r2SCAN+rVV10 gives the reaction N-H* + HfCp(NMe2)3 → N-Hf(C5H5)(NMe2)2* + HNMe2 (HfCp(NMe2)3 = (cyclopentadienyl)tris(dimethylamido)hafnium) at a full inhibitor layer of methanesulfonic acid (bound by MeSO3H + NH2* → CH3SO3* + NH3; 3.4 per nm²), less one molecule per cell, on non-crystalline Si₃N₄ with 4.3 surface NH₂ and 4.3 surface NH per square nanometer (1.16 nm² cell) (remark: not checked against measurements; its edge-sharing tetrahedra may be unusually reactive; one patch of a glass that a learned potential made; the slab has a lower form) a reaction energy including product desorption, relative to the separated reactants of 0.25 eV.
PBEsol on HSE06 geometries gives Al on Si's site next to Au on Si's site in diamond cubic Si in Fd-3m (charge +1, spin 1/2, about Cs symmetry, nucleus: Si with 3 Si at 2.34 to 2.36 Å and 1 Au at 2.42 Å, with the most spin) (remark: the isotropic part lacks core polarization) an A_iso(²⁹Si) of -38.3 MHz and an anisotropic ²⁹Si hyperfine constant b (A∥ = a + 2b) of -19.6 MHz.
binary-encounter-Bethe (BEB) theory on Hartree-Fock orbitals with an ωB97M-V threshold gives gaseous SiH3(dmp) (name: (3-dimethylaminopropyl)silane) (remark: not checked against measurements) an electron-impact TICS at 10 eV of 0.270 Å², an electron-impact TICS at 12 eV of 0.666 Å², an electron-impact TICS at 15 eV of 2.43 Å², an electron-impact TICS at 20 eV of 6.71 Å², an electron-impact TICS at 30 eV of 13.3 Å² and an electron-impact TICS at 50 eV of 18.6 Å².
HSE06 on r2SCAN geometries gives an O atom (neighbours Zn at 1.90 Å (which has 3 O), In at 2.05 Å (5 O), In at 2.23 Å (6 O); 2.97 Å from the defect) at an O vacancy (charge +1; the missing O was bonded to 1 Ga and 3 Zn; nearest metals Zn at 1.8 Å, Zn at 1.9 Å, Zn at 2.6 Å, Ga at 3.0 Å and In at 3.4 Å) in InGaZnO₄ with an amorphous structure (remark: not checked against measurements; a learned potential made the glass; this form is never the stable one in HSE06) an isotropic hyperfine interaction constant of the ¹⁷O nucleus of -47.3 MHz, a ¹⁷O hyperfine coupling Axx (smallest-magnitude principal value) of -31.7 MHz, a principal ¹⁷O HFCC (middle in magnitude) of -32.2 MHz and a ¹⁷O hyperfine coupling Azz (largest-magnitude principal value) of -78.1 MHz.
r2SCAN+rVV10 predicts that the reaction O-H* + AlMe2(OiPr) → O-AlMe(OiPr)* + CH4 (AlMe2(OiPr) = isopropoxodimethylaluminium) at a full inhibitor layer of bis(dimethylamino)dimethylsilane (bound by SiMe2(NMe2)2 + H* → SiC4H12N* + C2H7N; 1.8 per nm²) on amorphous Al2O3 with 7.2 OH per nm² (1.11 nm² cell) (remark: one patch of a glass that a learned potential made; the slab has a lower form) has a q_Bader of the reacting O atom at the transition state of -1.56 e, a q_Bader of the reacting H atom at the transition state of 0.53 e, a q_Bader of the reacting Al atom at the transition state of 2.50 e and a q_Bader of the reacting C atom at the transition state of -0.58 e.
HSE06 on r2SCAN+rVV10 geometries gives a vacuum-separated HfO₂ (101) slab containing 3 cation planes and constructed from the tetragonal structure (space group P42/nmc) (indexed on a 3.6 × 3.6 × 5.2 Å cell, bare) (remark: not checked against measurements; the k-mesh can miss a band edge) a mean ionization potential (IP) of the top and bottom surfaces of 7.86 eV, an E_vac − E_CBM averaged over both faces of 1.88 eV and a calculated band gap (counting any surface states) of 6.0 eV.
LAK with a full core hole on r2SCAN geometries predicts that an O atom (neighbours Ga at 1.86 Å (which has 4 O), In at 2.13 Å (5 O), In at 2.21 Å (5 O); 2.43 Å from the defect) at an O vacancy (charge +2; the missing O was bonded to 3 In and 1 Ga; nearest metals In at 2.2 Å, Ga at 2.3 Å, In at 2.3 Å, In at 2.8 Å and Ga at 3.1 Å) in amorphous InGaO_x (In/Ga = 3/1) (remark: such values missed their lab check; a learned potential made the glass) has an O K-edge NEXAFS onset shift referenced to the same atom without the defect of 0.09 eV and a defect-induced shift of the same atom's O K-edge absorption centroid of -0.03 eV.
transition-state theory on HSE06-D3(BJ)//r2SCAN+rVV10 gives the reaction O-[C3H9Si]* + HfI4 → O-HfI3* + [C3H9Si]I at a full inhibitor layer of (dimethylamino)trimethylsilane (bound by SiMe3(NMe2) + H* → SiC3H9* + C2H7N; 2.8 per nm²), less one molecule per cell, on amorphous SiO2 with 4.1 OH per nm² (1.45 nm² cell, gas at 10 Pa) (remark: not checked against measurements; an unconfirmed saddle; one patch of a glass that a learned potential made; the slab has a lower form; with estimated vibrations) a log10 of the net turnover frequency in s⁻¹ at 150 °C, neglecting competing reactions of -16.5, a log10 of the net turnover frequency in s⁻¹ at 250 °C, neglecting competing reactions of -13.6 and a log10 of the net turnover frequency in s⁻¹ at 350 °C, neglecting competing reactions of -11.6.
LAK on r2SCAN geometries gives an In atom (bonded to 5 O; 3.99 Å from the defect) at an O vacancy (charge 0; the missing O was bonded to 3 In; nearest metals In at 1.7 Å, In at 2.0 Å, In at 2.6 Å, Zn at 3.3 Å and In at 3.6 Å) in a-In–Ga–Zn–O with cation ratio In:Ga:Zn = 3:1:1 (remark: such values missed their lab check, which had only other elements; a learned potential made the glass) a ¹¹⁵In quadrupolar coupling constant C_Q of 212 MHz.
rev-vdW-DF2 predicts that CH₂NCH adsorbed on the (110) facet of tetragonal-phase MoSi₂ terminated by molybdenum and silicon (remark: this method missed its lab check) has a ΔEf (vs. CH₄(g), NH₃(g), H₂(g)) of 2.05 eV.
r²SCAN gives monoclinic (P21/c) Hf0.5Zr0.5O2 (clamped to the polar phase's (001) plane at -2% biaxial strain, in its own lowest orientation, one quasi-random Hf16Zr16O64 cell) (remark: not checked against measurements) a pseudocubic short-axis length of 4.950 Å, an intermediate pseudocubic lattice parameter of 5.161 Å and a long-axis lattice parameter of the pseudocubic cell of 5.383 Å.
r2SCAN on r2SCAN+rVV10 geometries gives a Ti atom (in Cl3Ti; bonded to 3 Cl, and to 2 O and Ru of the surface) of the adsorbed product of the step TiCl4 → TiCl3* + Cl* on O-precovered Ru(0001) (0.25 ML, hcp sites, 2×2) (coverage 0.99 per nm²) (remark: the product may have lower forms) a Q_Bader of Ti (ground state) of 2.05 e, a Q_Bader of Ti (final state, incl. core-hole charge) of 1.69 e and an adsorbate's uptake of Bader electrons in response to core ionisation (overstates the charge transfer) of 1.21.
r²SCAN predicts that an extra F atom in amorphous Mo2C (in one cell, at the highest saddle of the easiest endless path, with nearby atoms Mo 2.04, Mo 2.12, Mo 2.28, C 2.30, Mo 2.50, Mo 2.58 Å away, without zero-point energy) (remark: not checked against measurements; for H in metallic glasses such barriers are mostly above the measured ones; a learned potential made the glass) has a permeation activation energy (per atom, referenced to gas-phase F₂) of 0.01 eV.
B2GP-PLYP-D3(BJ)//ωB97X-D3(BJ) predicts that the reaction YCl₃(OH₂)(g) + e⁻ → YCl₂(OH₂)(g) + Cl⁻(g) (remark: not checked against measurements) has a thermochemical threshold Eth(0 K) of 2.10 eV.
RPBE//rev-vdW-DF2 gives adsorbed CF₃C(O)CC(CF)O on Cu(111) (remark: the same calculation in rev-vdW-DF2 missed its lab check) a formation energy referenced to gas-phase H₂O, CH₄, HF and H₂ of 13.62 eV.
rev-vdW-DF2 gives the N(CH₃)₂ + N₂H₄ → HN(CH₃)₂ + NH₂NH reaction with all species adsorbed on Hf/N-terminated HfN(100) (remark: this method missed its lab check; the program warned about an electronic state; a lower minimum lies just before the saddle; the top lies below the separated reactants or products) an Ea relative to separately adsorbed reactants of -0.31 eV.
r2SCAN with half a core hole predicts that an O atom (neighbours Ga at 1.80 Å (which has 4 O), Ga at 1.85 Å (4 O), Zn at 2.06 Å (4 O); 3.22 Å from the defect) at an O vacancy (charge +2; the missing O was bonded to 2 Ga and 1 Zn; nearest metals Ga at 1.8 Å, Zn at 2.0 Å, Ga at 2.7 Å, Zn at 3.0 Å and Zn at 3.5 Å) in amorphous In-Ga-Zn oxide (In:Ga:Zn = 1:3:6) (1 eV broadening, energy scale calibrated to ZnO's measured peak) (remark: not checked against measurements; a learned potential made the glass; includes a lasting rearrangement of the glass) has a maximum cross-section σ_max of the 1st of 2 O K-edge absorption peaks of 1.22 Mb and a σ_abs at O K-edge peak 2 of 2 of 0.83 Mb.
r2SCAN+rVV10 on r2SCAN geometries gives an extra Ga atom in porous OSG (SiCOH) with CH3:Si = 2:3 (mean over cells' lowest sites) (remark: not checked against measurements; the glass is a bond-switching model; inside a band) an ε(+2/+1) − Ev of -0.39 eV.
ωB97M-V//ωB97X-D3(BJ) gives the gas-phase dissociation W(CF3)F5⁺ (rearranged) → WF5⁺ + CF3 (remark: not checked against measurements) a dissociation energy D_0 of 1.74 eV.
B2GP-PLYP-D3(BJ)//ωB97X-D3(BJ) predicts that the gas-phase ion-pair formation e⁻ + CF3SO3H → CF3SO3⁺ (rearranged) + H⁻ + e⁻ (parent molecule: trifluoromethanesulfonic acid) (remark: not checked against measurements) has a thermochemical threshold Eth(0 K) of 12.53 eV.
binary-encounter-Bethe (BEB) theory on Hartree-Fock orbitals with an ωB97M-V threshold gives gaseous ZrF4 (name: zirconium tetrafluoride) (remark: not checked against measurements; Hartree-Fock's electronic state may differ from DFT's) an electron-impact TICS at 500 eV of 4.71 Å² and an electron-impact TICS at 1000 eV of 3.01 Å².
ωB97M-V//ωB97X-D3(BJ) predicts that gaseous WOBr (name: bromooxotungsten) (remark: a ground state's spin is unsure) has an energy change of the anion on relaxation from the neutral geometry of -0.10 eV.
LC-ωPBE-D3(BJ)/SMD//B3LYP-D4 with no outer waters predicts that the aqueous-phase ligand substitution step [Co(NH₂OH)(H₂O)₅]²⁺ + NH₂OH ⇄ [Co(NH₂OH)₂(H₂O)₄]²⁺ + H₂O (ligand, in any protonation state: hydroxylamine) (remark: the same calculation in ωB97M-V/SMD missed its lab check; the method's mean absolute error on like measurements is 8.8 log units) has a log10 of the stability constant at 25 °C of 4.3.
ωB97M-V//ωB97X-D3(BJ) predicts that gaseous TiCl3(NMe3) (name: trichloro(trimethylamine)titanium) (remark: not checked against measurements) has an IP_ad of 7.25 eV.
LAK on r2SCAN geometries gives an O atom (bonded to 2 In and 2 Ga at 1.94 to 2.22 Å) in amorphous InGaO_x (In/Ga = 2/1) (defect-free, quenched sample 1) (remark: such values missed their lab check; a learned potential made the glass) a ¹⁷O quadrupole coupling C_Q (eQV_zz/h) of -2.15 MHz.
B2GP-PLYP-D3(BJ)//ωB97X-D3(BJ) predicts that the gas-phase dissociative electron attachment e⁻ + TiHCl3 → TiCl3 + H⁻ (remark: not checked against measurements) has a thermochemical threshold Eth(0 K) of 1.65 eV.
rev-vdW-DF2//PBE0-D3(BJ) gives the gas-phase reaction WF4 → WF3 + F a 298 K enthalpy of reaction of 569.5 kJ mol⁻¹.
LAK on r2SCAN geometries gives a Zn atom (with a share of the trapped electrons; neighbours O at 1.89, 2.00 and 2.20 Å; nearest metal Ga at 2.35 Å; 4.73 Å from the defect) at interstitial H (charge -1; as a hydroxyl; nearest metals Zn at 2.4 Å, Zn at 2.4 Å, Zn at 2.4 Å, Ga at 2.9 Å and Zn at 2.9 Å) in amorphous GaZnO_x (Ga/Zn = 1/5) (remark: such values missed their lab check; a learned potential made the glass; metals trap two of the electrons, and in HSE06 such forms are almost never as stable as charge +1) a ⁶⁷Zn NQCC (C_Q) of -27.9 MHz and a quadrupolar asymmetry parameter ηQ of 0.72.
HSE06 (partly with r2SCAN force constants) + T-matrix and Boltzmann transport gives lithium substituting for carbon in 4H-SiC (4H polytype, quasi-cubic (k) C site, charge +3, Li relaxed off the site, like an interstitial beside a vacancy, no free-carrier scattering, averaged over directions) (remark: the same calculation in r2SCAN missed its lab check on dopants that give free carriers; the defect's scattering is probably a little low; rough, as it's largely extrapolated to long waves; from a small supercell, whose images affect the defect strongly) a lattice thermal conductivity at 300 K for a defect concentration of 1 × 10²¹ cm⁻³ of 68.9 W/(m·K).
ωB97M-V//ωB97X-D3(BJ) gives the gas-phase dissociation CrOF3 → CrOF2 + F (remark: not checked against measurements) a bond dissociation energy (BDE) at 0 K of 3.40 eV.
optB88-vdW//r2SCAN+rVV10 predicts that (1-ethyl-1,4-cyclohexadiene)(ethylbenzene)ruthenium adsorbed on a full inhibitor layer of acetic acid (bound by AcOH → C2H3O2* + ½ H2; 5.6 per nm²) on pristine (100) surface of TiN (1.78 nm² cell) (remark: not checked against measurements; its electronic state is in doubt) has a molecular ΔE_ads (negative for binding) of -0.75 eV.
PBEsol + dilute-defect thermodynamics gives Os vacancy in OsAl in Pm-3m (remark: the same calculation in r2SCAN missed its lab check on diffusion in compounds; uses lower magnetic states in which it wasn't relaxed) an effective defect formation energy E_f,eff from the local Arrhenius slope of concentration at 300 °C, stoichiometric compound of 1.52 eV, an E_f^eff (300 °C, 0.2 at.% excess Al) of 0.97 eV and an E_f^eff (300 °C, 0.2 at.% excess Os) of 2.07 eV.